Within the study of adsorption in HSE06 (starting from r2SCAN's structures), the (110) face of InHg2CuS4 in Pmn2_1, orthorhombic (remark: at this coverage) is found to have an adsorption energy E_ads of H at the HSE06 level of 1.29 eV.

Within the study of adsorption in HSE06 (starting from r2SCAN's structures), the (111) face of W3TaB4 in Pmm2, orthorhombic (remark: on one of two sides that nearly tie) is found to have an adsorption energy E_ads of H at the HSE06 level of -0.237 eV.